According to RPBE, ordered Mg0.25Cd0.75O [P-43m, no. 215] has a ΔH_mix relative to CdO (F-43m) and MgO (F-43m) of 7.521 meV/atom. According to r2SCAN, ordered Mg0.5Cd0.5O [P-4m2, no. 115] (remark: doubtful: it includes the strain energy of another functional's geometry) has a ΔH_mix relative to CdO (F-43m) and MgO (F-43m) of 6.613 meV/atom.